LDA (VWN) predicts that Cu₆InSn (#187) has a calculated VBM–CBM gap of 0.00 eV.